DFT results

At the rev-vdW-DF2//r²SCAN+rVV10 level, the removal of one surface atom as SiI(g) on H-passivated Si(110) (one H per top Si atom) in which 4.8 H/nm² have been swapped for I (1.25 nm² cell) (remark: not checked against measurements; an upper bound) shows an E$_{rem}$, lowest value among the sites found, any ligands sourced from the surface of 4.70 eV. At the HSE06//r²SCAN+rVV10 level, the removal of one surface atom as InBr3(g) on InP(110) surface carrying 10.9 adsorbed bromine atoms per nm², with no adsorbates beforehand (1.47 nm² cell) (remark: not checked against measurements; a rebuilt layer, which a real surface needn't reach; an upper bound) shows an E$_{rem}$, lowest value among the sites found, any ligands sourced from the surface of 1.51 eV. According to r²SCAN+rVV10, the removal of one surface atom as NH3(g) on AlN(0001) surface precovered with 3/4 ML NH$_2$ and 1/4 ML NH$_3$ atop Al, with 6.0 HCl per nm² then adsorbed (1.00 nm² cell) (remark: not checked against measurements; an upper bound; the polar slab has an unscreened field) has an E$_{rem}$, lowest value among the sites found, any ligands sourced from the surface of 0.72 eV. At the HSE06//r²SCAN+rVV10 level, the removal of one surface atom as AsO(g) on GaAs(110) surface carrying 0.7 adsorbed oxygen atoms per nm², with no adsorbates beforehand (1.35 nm² cell) (remark: not checked against measurements; a rebuilt layer, which a real surface needn't reach; an upper bound) shows an E$_{rem}$, lowest value among the sites found, any ligands sourced from the surface of 4.38 eV. According to r²SCAN+rVV10, the removal of one surface atom as Au(g) on F-covered Au(111) at a coverage of 1.1 F atoms/nm², starting from the clean surface (0.87 nm² cell) (remark: not checked against measurements; an upper bound) has an E$_{rem}$, lowest value among the sites found, any ligands sourced from the surface of 4.37 eV. According to RPBE//r²SCAN+rVV10, the removal of one surface atom as Ta(g) on O-covered Ta(110) at a coverage of 3.3 O atoms/nm², starting from the clean surface (0.92 nm² cell) (remark: not checked against measurements; an upper bound) has an E$_{rem}$, lowest value among the sites found, any ligands sourced from the surface of 8.70 eV. According to rev-vdW-DF2//r²SCAN+rVV10, the removal of one surface atom as Nb(g) on F-covered Nb(110) at a coverage of 6.5 F atoms/nm², starting from the clean surface (0.92 nm² cell) (remark: not checked against measurements; an upper bound) has an E$_{rem}$, lowest value among the sites found, any ligands sourced from the surface of 8.54 eV. At the HSE06//r²SCAN+rVV10 level, the removal of one surface atom as SiBr4(g) on β-Si$_3$N$_4$(10-10) slab, initially clean, following replacement of nitrogen by bromine (3.0 N nm⁻², 3 Br for each) (1.32 nm² cell) (remark: not checked against measurements; a rebuilt layer, which a real surface needn't reach; an upper bound; this coverage is unstable against its neighbours, or a lower structure was missed) shows an E$_{rem}$, lowest value among the sites found, any ligands sourced from the surface of 4.60 eV. At the rev-vdW-DF2//r²SCAN+rVV10 level, the removal of one surface atom as SiF3(g) on H-passivated 4H-SiC(000-1), one H on each outermost C, after 6.1 HF per nm² have been taken up (0.98 nm² cell) (remark: not checked against measurements; a rebuilt layer, which a real surface needn't reach; an upper bound; on the hexagonally stacked one of this polytype's two terraces) shows an E$_{rem}$, lowest value among the sites found, any ligands sourced from the surface of 3.68 eV. According to RPBE//r²SCAN+rVV10, the removal of one surface atom as RhI4(g) on I-covered Rh(100) at a coverage of 13.9 I atoms/nm², starting from the clean surface (1.15 nm² cell) (remark: not checked against measurements; a rebuilt layer, which a real surface needn't reach; an upper bound; r2SCAN+rVV10's magnetism here may be an artefact) has an E$_{rem}$, lowest value among the sites found, any ligands sourced from the surface of -0.79 eV. At the RPBE//r²SCAN+rVV10 level, the removal of one surface atom as AlCl3(g) on initially bare amorphous Al2O3, after replacing 5.4 O per nm² by 2 Cl each (1.11 nm² cell) (remark: not checked against measurements; a rebuilt layer, which a real surface needn't reach; an upper bound; one patch of a glass that a learned potential made) shows an E$_{rem}$, lowest value among the sites found, any ligands sourced from the surface of 0.59 eV. At the HSE06//r²SCAN+rVV10 level, the removal of one surface atom as H2O(g) on initially bare a-InGaZnO$_4$ with 3.4 HF adsorbed per nm² (1.16 nm² cell) (remark: not checked against measurements; a rebuilt layer, which a real surface needn't reach; an upper bound; one patch of a glass that a learned potential made) shows an E$_{rem}$, lowest value among the sites found, any ligands sourced from the surface of 1.97 eV. At the RPBE//r²SCAN+rVV10 level, the removal of one surface atom as Ru(g) on N-covered Ru(10-10) at a coverage of 6.5 N atoms/nm², starting from the clean surface (0.92 nm² cell) (remark: not checked against measurements; an upper bound; its electronic state is in doubt; r2SCAN+rVV10's magnetism here may be an artefact) shows an E$_{rem}$, lowest value among the sites found, any ligands sourced from the surface of 6.79 eV. At the RPBE//r²SCAN+rVV10 level, the removal of one surface atom as CoCl3(g) on initially bare Si-Co-Si-trilayer-terminated CoSi$_2$(111) after adsorption of 8.2 Cl per nm² (1.10 nm² cell) (remark: not checked against measurements; an upper bound) shows an E$_{rem}$, lowest value among the sites found, any ligands sourced from the surface of 5.31 eV. At the r²SCAN+rVV10 level, the removal of one surface atom as HfF4(g) on initially bare a-HfO$_2$ with 15.1 HF adsorbed per nm² (1.20 nm² cell) (remark: not checked against measurements; a rebuilt layer, which a real surface needn't reach; an upper bound; one patch of a glass that a learned potential made) shows an E$_{rem}$, lowest value among the sites found, any ligands sourced from the surface of 3.97 eV. At the rev-vdW-DF2//r²SCAN+rVV10 level, the removal of one surface atom as SiO(g) on H-passivated Si$_{0.5}$Ge$_{0.5}$(100)-2×1 (1 H/dimer atom) at an added O coverage of 6.5 atoms nm⁻² (1.23 nm² cell) (remark: not checked against measurements; a rebuilt layer, which a real surface needn't reach; an upper bound; one random arrangement of the alloy) shows an E$_{rem}$, lowest value among the sites found, any ligands sourced from the surface of 4.49 eV. According to HSE06//r²SCAN+rVV10, the removal of one surface atom as H2O(g) on hydroxylated monoclinic ZrO2(001), with 7.5 bridging OH per nm², after adsorbing 0.9 HF per nm² (1.07 nm² cell) (remark: not checked against measurements; an upper bound) has an E$_{rem}$, lowest value among the sites found, any ligands sourced from the surface of 1.35 eV. At the RPBE//r²SCAN+rVV10 level, the removal of one surface atom as GeF4(g) on mixed H/F-terminated Ge(100)-(2×1), made from the one-H-per-dimer-atom surface by replacing 6.3 H per nm² with F (1.28 nm² cell) (remark: not checked against measurements; an upper bound) shows an E$_{rem}$, lowest value among the sites found, any ligands sourced from the surface of 2.51 eV. At the rev-vdW-DF2//r²SCAN+rVV10 level, the removal of one surface atom as SrF2(g) on SrO-terminated (001) surface of tetragonal SrTiO$_3$, bare before adsorbing 7.4 HF per nm² (1.21 nm² cell) (remark: not checked against measurements; a rebuilt layer, which a real surface needn't reach; an upper bound) shows an E$_{rem}$, lowest value among the sites found, any ligands sourced from the surface of 4.10 eV. At the RPBE//r²SCAN+rVV10 level, the removal of one surface atom as CF2(g) on initially bare diamond(100), with symmetric dimers (2×1), after adsorbing 7.9 HF per nm² (1.01 nm² cell) (remark: not checked against measurements; an upper bound; r2SCAN+rVV10's magnetism here may be an artefact) shows an E$_{rem}$, lowest value among the sites found, any ligands sourced from the surface of 7.34 eV. According to r²SCAN+rVV10, the removal of one surface atom as GaF3(g) on GaN (10-10) slab with every top Ga bonded to one NH$_2$ and every top N to one H, plus 4.1 adsorbed HF per nm² (0.99 nm² cell) (remark: not checked against measurements; an upper bound) has an E$_{rem}$, lowest value among the sites found, any ligands sourced from the surface of 5.69 eV. According to RPBE//r²SCAN+rVV10, the removal of one surface atom as H2O(g) on TiO$_2$(101) (anatase, initially bare) after HCl adsorption to a surface coverage of 7.8 per square nanometer (1.16 nm² cell) (remark: not checked against measurements; a rebuilt layer, which a real surface needn't reach; an upper bound) has an E$_{rem}$, lowest value among the sites found, any ligands sourced from the surface of 0.39 eV. At the RPBE//r²SCAN+rVV10 level, the removal of one surface atom as YCl3(g) on chlorine-modified Y$_2$O$_3$(111) (bixbyite, bare starting surface, 3.1 substitutions/nm², each replacing one O with 2 Cl) (1.94 nm² cell) (remark: not checked against measurements; a rebuilt layer, which a real surface needn't reach; an upper bound) shows an E$_{rem}$, lowest value among the sites found, any ligands sourced from the surface of 5.01 eV. At the RPBE//r²SCAN+rVV10 level, the removal of one surface atom as Pd(g) on Cl-covered Pd(111) at a coverage of 15.3 Cl atoms/nm², starting from the clean surface (0.79 nm² cell) (remark: not checked against measurements; a rebuilt layer, which a real surface needn't reach; an upper bound; its electronic state is in doubt; r2SCAN+rVV10's magnetism here may be an artefact) shows an E$_{rem}$, lowest value among the sites found, any ligands sourced from the surface of 3.00 eV.